Calculated properties

formula  space group  case  method  remark  result
Si4O5N2 on Si(001)  -  Si atom (bonded to 3 O at 1.59 to 1.73 Å and 1 N at 1.68 Å; 1.8 Å from the defect's centre; 1.4 Å into the amorphous Si4O5N2 from the interface) at an N vacancy (charge +1; 1.9 Å into the amorphous Si4O5N2 from the interface) in a stack  PBEsol ΔSCF on HSE06 geometries  atoms' shifts narrowly missed their lab check; one small model of the interface; atoms move off their sites; the frozen core made Si's shifts 12% too large in test molecules; includes this model's interface dipole  silicon 2p core-electron binding energy relative to its average inside the Si with the defect absent 3.88 eV; initial-state contribution to the Si 2p core-level shift relative to the mean line position inside the defect-free Si 2.22 eV; screening contribution to the Si 2p binding-energy shift with respect to the average inside the silicon without the defect 1.66 eV
monoclinic HfO2  P2_1/c, no. 14  Sc–vacancy complex (Sc_{Hf}–v_{O}), charge 0, spin 1/2, on the O site with 3 Hf at a mean 2.08 Å, about C1 symmetry, nucleus: Hf with 6 O at 2.03 to 2.22 Å, with the most spin  DD-PBE0 on HSE06 geometries  hardly checked against measurements for such a metal; the orbital term is left out, and may be large; the isotropic part lacks core polarization  isotropic hyperfine coupling constant of ¹⁷⁷Hf 175 MHz; ¹⁷⁷Hf anisotropic hyperfine parameter b (A∥ = a + 2b) 13.6 MHz
tetragonal rutile SnO2  -  substitutional S impurity at the O site (S_{O}), charge +1, spin 1/2, about C2v symmetry, nucleus: Sn with 6 O at 2.04 to 2.08 Å, 4.85 Å from the atom with the most spin, mean of 4 alike  DD-PBE0 on HSE06 geometries  this charge is never the stable one  net unpaired spin inside the atomic Voronoi polyhedron 0.000 electrons
Al3Ni2  P-3m1, no. 164  Ca diffusing by the vacancy mechanism, replacing aluminum, with an aluminum-site vacancy as its partner  r2SCAN meta-GGA  not checked against measurements; the host rearranges differently round the pair and the lone vacancy  solute–vacancy binding enthalpy at 0 K (positive when the pair is bound) 2.37 eV
NiSi(010) surface step CH3CHCH(ad) → CH3CCH(ad) + H(ad) (Ni/Si-terminated, cell edges b < a < c)  -  -  harmonic transition-state theory on r2SCAN+rVV10//rev-vdW-DF2  the same calculation in rev-vdW-DF2 missed its lab check on barriers  log10 of the forward rate constant in s⁻¹ at 200 °C 6.6; log10 of the forward rate constant in s⁻¹ at 300 °C 7.7; log10 of the forward rate constant in s⁻¹ at 400 °C 8.5; log10 of the reverse reaction rate per site in s⁻¹ at unit coverages and 300 °C 4.9
intermediate of the gas-phase addition Ta((CH3)3CN)(N(CH3)2)3 + SiH2Cl2 → Ta(SiH2ClNC(CH3)3)(N(CH3)2)3Cl  -  singlet state, old and new bonds both present  ωB97X-D3(BJ)  -  entropy difference ΔS vs. free reactants (298 K, 1 bar) -200.6 J/(mol K); sum of Hirshfeld atomic charges Σq over the fragment from reactant 1 0.26 e
amorphous In-Ga-Zn oxide (In:Ga:Zn = 2:2:1)  -  O atom (neighbours In at 2.02 Å (which has 5 O), In at 2.11 Å (6 O), In at 2.15 Å (6 O)), defect-free, quenched sample 8, 1 eV broadening, energy scale calibrated to ZnO's measured peak  LAK with a full core hole on r2SCAN geometries  not checked against measurements; a learned potential made the glass  σ_peak (O K-edge absorption, 1st of 3 peaks) 1.01 Mb; cross section at the 2nd of 3 maxima in the O K-edge NEXAFS 0.71 Mb; O K-edge absorption cross section at the 3rd of 3 peaks 0.40 Mb
Ti3SiC2  P63/mmc  Mo on Si's site  r2SCAN meta-GGA  not checked against measurements  heat of solution of molybdenum (references: bulk Mo and bulk Si) 1.61 eV
reactant complex of the gas-phase ligand exchange Rh(EtCp)(chd) + Al(CH3)3 → Rh(CH3)(chd) + Al(EtCp)(CH3)2  -  singlet; chd: 1,3-cyclohexadiene  PW6B95-D3(BJ)//ωB97X-D3(BJ)  not checked against measurements  298 K enthalpy referenced to the isolated reactants -34.9 kJ mol⁻¹
beta-Si3N4  P6_3/m, no. 176  substitutional Ag impurity at the Si site (Ag_{Si}), charge -1, spin 1, about Cs symmetry, nucleus: Si with 4 N at 1.64 to 1.75 Å, 3.0 Å from the atom with the most spin, mean of 2 alike  PBEsol on HSE06 geometries  -  net unpaired spin inside the atomic Voronoi polyhedron 0.003 electrons
amorphous In-Ga oxide (In:Ga = 1:1)  -  O atom (bonded to 3 In; 3.39 Å from the defect) at interstitial H (charge -1; as a hydroxyl; nearest metals Ga at 2.3 Å, Ga at 2.6 Å, In at 2.6 Å, Ga at 2.7 Å and In at 2.7 Å)  r2SCAN meta-GGA  not checked against measurements; a learned potential made the glass; metals trap two of the electrons, and in HSE06 such forms are almost never as stable as charge +1; includes a lasting rearrangement of the glass; without the cell's charged background, about 0.2 eV higher per unit of positive charge; with the core hole its sign may differ  ΔEB(O 1s, initial state) with respect to the pristine-film O average -0.77 eV; defect-induced initial-state shift in the O 1s binding energy of the same atom -0.49 eV
Ru  P63/mmc  solute Co on the (0001) surface, unreconstructed, with the B step (close-packed, with a triangular microfacet), on the vicinal (01-19) surface with terraces 10.5 Å wide on average, between A and B steps in turn, one Co per 8.1 Å of step, with Co attached to the step as an adatom  DFT (PBEsol)  -  Co site moment, m(Co) 1.6 μB
amorphous In-Ga-Zn oxide (In:Ga:Zn = 1:4:1)  -  O atom (bonded to 1 In and 2 Ga; 2.59 Å from the defect) at interstitial H (charge -1; as a hydroxyl; nearest metals Ga at 2.2 Å, Ga at 2.7 Å, Ga at 2.7 Å, Ga at 2.8 Å and In at 3.0 Å)  HSE06 on r2SCAN geometries  such values missed their lab check; a learned potential made the glass; metals trap two of the electrons, and in HSE06 such forms are almost never as stable as charge +1; includes a lasting rearrangement of the glass  ¹⁷O quadrupole coupling constant (C_Q) 6.68 MHz
gas-phase ligand exchange MoO2F2 + Al(N(CH3)2)3 → MoO2(N(CH3)2)F + Al(N(CH3)2)2F  -  -  PW6B95-D3(BJ)//ωB97X-D3(BJ)  not checked against measurements  heat of reaction ΔH at 298 K -90.9 kJ mol⁻¹
4H-SiC  P63mc  interstitial Rh, 4H polytype, charge +1, spin 1, about C3v symmetry, nucleus: Si with 4 C at 1.86 to 1.95 Å and 1 Rh at 2.57 Å, 2.57 Å from the atom with the most spin, mean of 3 alike  HSE06 hybrid DFT  the ground state is unsure  net unpaired spin inside the atomic Voronoi polyhedron 0.009 electrons; site-projected net spin of s character (PAW sphere) 0.003 electrons; spin-up minus spin-down p occupation in the atom's PAW sphere 0.006 electrons; integrated d spin density inside the atomic PAW sphere 0.001 electrons
SnF4(001) surface  -  reaction Sn* + 4 F* + 4 C2H6(g) → Sn vacancy + Sn(C2H5)4(g) + 4 HF(g) at a top Sn atom (originally bonded to 6 F), 1.65 nm² slab cell  RPBE//r2SCAN+rVV10  r2SCAN+rVV10 missed its lab check on which materials etch  overall reaction energy per atom removed 5.03 eV